compound & system & method & remark & result \\
\hline
amorphous InGaZnO4 of low density (4.75 g/cm³) & In atom (with a share of the trapped electrons; neighbours O at 2.27, 2.27, 2.29 and 2.40 Å; nearest metal Zn at 2.68 Å; 1.6 Å from the defect) at an O vacancy (charge 0; the missing O was bonded to 1 In and 3 Zn; nearest metals Zn at 1.6 Å, In at 1.6 Å, Zn at 2.3 Å, Zn at 3.0 Å and Zn at 3.1 Å) & r2SCAN ΔSCF & not checked against measurements; a learned potential made the glass; includes a lasting rearrangement of the glass & In 3d chemical shift in binding energy, referenced to the average of all In sites in the defect-free film -0.17 eV \\
a-In2O3 & In atom (neighbours O at 2.12, 2.15, 2.18, 2.21 and 2.26 Å; H at 1.91 Å; nearest metal In at 3.23 Å; 1.91 Å from the defect) at an O vacancy holding one H (charge +1; as H on metal; the missing O was bonded to 4 In; nearest metals In at 1.9 Å, In at 2.2 Å, In at 2.3 Å, In at 2.5 Å and In at 3.7 Å) & r2SCAN ΔSCF & not checked against measurements; a learned potential made the glass; without the cell's charged background, about 0.2 eV higher per unit of positive charge & In 3d chemical shift in binding energy, referenced to the average of all In sites in the defect-free film 0.04 eV \\
amorphous In-Ga-Zn-O (In:Ga:Zn = 5:1:3) & In atom (with a share of the trapped electrons; neighbours O at 2.07, 2.18, 2.29 and 2.46 Å; nearest metal In at 2.87 Å; 3.53 Å from the defect) at interstitial H (charge -1; as a hydroxyl; nearest metals Zn at 2.6 Å, In at 2.8 Å, In at 2.9 Å, In at 3.1 Å and In at 3.1 Å) & HSE06 ΔSCF on r2SCAN geometries & not checked against measurements; a learned potential made the glass; metals trap two of the electrons, and in HSE06 such forms are almost never as stable as charge +1; includes a lasting rearrangement of the glass; without the cell's charged background, about 0.2 eV higher per unit of positive charge & In 3d chemical shift in binding energy, referenced to the average of all In sites in the defect-free film -0.14 eV \\
amorphous In-Ga-Zn oxide (In:Ga:Zn = 4:2:3) & In atom (neighbours O at 2.11, 2.14, 2.21, 2.23, 2.24 and 2.26 Å; nearest metal Zn at 2.93 Å), defect-free, quenched sample 2 & r2SCAN ΔSCF & not checked against measurements; a learned potential made the glass & In 3d chemical shift in binding energy, referenced to the average of all In sites in the defect-free film -0.21 eV \\
amorphous In-Ga-Zn oxide (In:Ga:Zn = 10:1:1) & In atom (neighbours O at 2.06, 2.08, 2.12 and 2.25 Å; H at 1.81 Å; nearest metal In at 3.14 Å; 1.81 Å from the defect) at an O vacancy holding one H (charge -1; as H on metal; the missing O was bonded to 4 In; nearest metals In at 2.2 Å, In at 2.2 Å, In at 2.2 Å, In at 2.3 Å and In at 3.6 Å) & r2SCAN ΔSCF & not checked against measurements; a learned potential made the glass; it may ionize in a larger cell; metals trap two of the electrons, and in HSE06 such forms are almost never as stable as charge +1; without the cell's charged background, about 0.2 eV higher per unit of positive charge & In 3d chemical shift in binding energy, referenced to the average of all In sites in the defect-free film 0.03 eV \\
amorphous In-Ga-Zn-O (In:Ga:Zn = 4:1:1) & In atom (with a share of the trapped electrons; neighbours O at 2.15, 2.18, 2.19 and 2.28 Å; nearest metal In at 2.81 Å; 3.21 Å from the defect) at interstitial H (charge -1; as a hydroxyl; nearest metals Ga at 2.3 Å, In at 2.4 Å, In at 2.6 Å, Zn at 2.7 Å and In at 2.7 Å) & HSE06 ΔSCF on r2SCAN geometries & not checked against measurements; a learned potential made the glass; metals trap two of the electrons, and in HSE06 such forms are almost never as stable as charge +1; without the cell's charged background, about 0.2 eV higher per unit of positive charge & In 3d chemical shift in binding energy, referenced to the average of all In sites in the defect-free film -0.31 eV \\
amorphous SiO2 on an amorphous InGaZnO4 substrate (structural model 2) & In atom (bonded to 5 O at 2.00 to 2.47 Å; 0.1 Å into the amorphous InGaZnO4 from the interface) in a stack & PBEsol ΔSCF on HSE06 geometries & atoms' shifts narrowly missed their lab check; one small model of the interface & In 3d core-level shift with respect to the mean binding energy in the a-InGaZnO4 interior 0.43 eV; In 3d binding-energy shift in the initial-state approximation, referenced to the mean line inside the amorphous InGaZnO4 layer 0.16 eV; final-state (relaxation) component of the In 3d chemical shift referenced to the mean peak position inside the amorphous InGaZnO4 0.27 eV \\
amorphous In-Ga oxide (In:Ga = 1:1) & In atom (with a share of the trapped electrons; neighbours O at 2.06, 2.12, 2.12 and 2.42 Å; nearest metal In at 3.03 Å; 1.76 Å from the defect) at an O vacancy (charge 0; the missing O was bonded to 3 In; nearest metals In at 1.8 Å, In at 2.0 Å, In at 2.0 Å, Ga at 3.2 Å and In at 3.6 Å) & HSE06 ΔSCF on r2SCAN geometries & not checked against measurements; a learned potential made the glass & In 3d chemical shift in binding energy, referenced to the average of all In sites in the defect-free film -0.34 eV \\
amorphous InZnO_x (In/Zn = 1/1) & In atom (neighbours O at 2.11, 2.16, 2.18, 2.30, 2.45 and 2.47 Å; nearest metal Zn at 2.95 Å), defect-free, quenched sample 3 & r2SCAN ΔSCF & not checked against measurements; a learned potential made the glass & In 3d chemical shift in binding energy, referenced to the average of all In sites in the defect-free film 0.62 eV \\
amorphous In-Ga-Zn-O (In:Ga:Zn = 2:2:1) & In atom (with a share of the trapped electrons; neighbours O at 2.10, 2.12, 2.32 and 2.40 Å; nearest metal In at 2.77 Å; 2.47 Å from the defect) at interstitial H (charge -1; as a hydroxyl; nearest metals In at 2.5 Å, In at 2.7 Å, Ga at 2.8 Å, In at 2.8 Å and In at 2.9 Å) & r2SCAN ΔSCF & not checked against measurements; a learned potential made the glass; metals trap two of the electrons, and in HSE06 such forms are almost never as stable as charge +1; without the cell's charged background, about 0.2 eV higher per unit of positive charge & In 3d chemical shift in binding energy, referenced to the average of all In sites in the defect-free film -0.34 eV \\
amorphous In-Ga-Zn-O (In:Ga:Zn = 2:1:1) & In atom (with a share of the trapped electrons; neighbours O at 2.11, 2.13 and 2.21 Å; nearest metal In at 2.93 Å; 2.74 Å from the defect) at interstitial H (charge -1; as a hydroxyl; nearest metals Ga at 2.5 Å, Ga at 2.6 Å, In at 2.7 Å, In at 2.7 Å and In at 2.8 Å) & HSE06 ΔSCF on r2SCAN geometries & not checked against measurements; a learned potential made the glass; metals trap two of the electrons, and in HSE06 such forms are almost never as stable as charge +1; includes a lasting rearrangement of the glass; without the cell's charged background, about 0.2 eV higher per unit of positive charge & In 3d chemical shift in binding energy, referenced to the average of all In sites in the defect-free film -0.16 eV \\
amorphous In-Ga-Zn-O (In:Ga:Zn = 1:3:6) & In atom (with a share of the trapped electrons; neighbours O at 2.09, 2.18, 2.32, 2.57 and 2.61 Å; nearest metal Zn at 2.78 Å; 1.91 Å from the defect) at an O vacancy (charge 0; the missing O was bonded to 1 In and 2 Zn; nearest metals Zn at 1.6 Å, Zn at 1.7 Å, In at 1.9 Å, Zn at 3.0 Å and Zn at 3.0 Å) & r2SCAN ΔSCF & not checked against measurements; a learned potential made the glass & In 3d chemical shift in binding energy, referenced to the average of all In sites in the defect-free film -0.11 eV \\
amorphous In-Ga-Zn-O (In:Ga:Zn = 3:1:2) & In atom (with a share of the trapped electrons; neighbours O at 2.13, 2.17 and 2.30 Å; nearest metal Ga at 2.59 Å; 5.25 Å from the defect) at an O vacancy holding one H (charge -1; as H on metal; the missing O was bonded to 2 In and 1 Ga; nearest metals In at 2.0 Å, In at 2.3 Å, Ga at 2.4 Å, Ga at 3.0 Å and Zn at 3.5 Å) & r2SCAN ΔSCF & not checked against measurements; a learned potential made the glass; metals trap two of the electrons, and in HSE06 such forms are almost never as stable as charge +1; without the cell's charged background, about 0.2 eV higher per unit of positive charge & In 3d chemical shift in binding energy, referenced to the average of all In sites in the defect-free film -0.08 eV \\
amorphous In-Ga-Zn-O (In:Ga:Zn = 2:1:2) & In atom (with a share of the trapped electrons; neighbours O at 2.20, 2.24, 2.24, 2.32 and 2.39 Å; nearest metal Zn at 2.87 Å; 1.86 Å from the defect) at an O vacancy (charge 0; the missing O was bonded to 2 In, 1 Ga and 1 Zn; nearest metals Zn at 1.5 Å, In at 1.9 Å, Ga at 2.5 Å, In at 2.6 Å and Zn at 3.1 Å) & HSE06 ΔSCF on r2SCAN geometries & not checked against measurements; a learned potential made the glass & In 3d chemical shift in binding energy, referenced to the average of all In sites in the defect-free film -0.21 eV \\
amorphous InZnO_x (In/Zn = 1/2) & metal with a share of the trapped electrons at an O vacancy (charge 0) & r2SCAN ΔSCF & not checked against measurements; a learned potential made the glass; some sites may ionize in a larger cell; some sites aren't minima in HSE06; some sites include a lasting rearrangement of the glass & average In 3d binding energy shift of the 3 In atoms coordinated by 5 O, with respect to the In average in the defect-free film -0.48 eV \\